Simulation summary

Formula	Symmetry	System	Theory	Computed VBM–CBM gap [eV]
Mn$_4$GeS$_8$ (001)	F$\bar{4}$3m	film thickness 4.6 Å	PBEsol+DMFT	0.00
Sc$_2$Hf$_2$N$_3$	C2/m	-	GGA-PBEsol	0.00